Simulation summary

| formula | space group | system | method | total net spin on carbon atoms [electrons] | total net spin on gallium atoms [electrons] | total net spin on oxygen atoms [electrons] | total net spin on silicon atoms [electrons] |
|---|---|---|---|---|---|---|---|
| β-Ga2O3 | C2/m | C on O's site next to Si on Ga's site, charge 0, spin 1/2, on the Ga site with 4 O at a mean 1.84 Å and the O site with 3 Ga at a mean 1.87 Å, about C1 symmetry | DFT-HSE06 | 0.80 | 0.01 | 0.16 | 0.03 |